First-principles data

hybrid DFT (HSE06) predicts that a Si dangling bond (backed by three O) with added SH near the interface of SiO2 on Si0.75Ge0.25(001) strained to Si (distance from interface 2 into the amorphous SiO2: 3.6 Å) (remark: one site in one model; shallow levels aren't counted; a lower structure may be missing; its depth differs with its charge) has a sole stable charge state within the Si0.75Ge0.25 band gap of 0.00 e.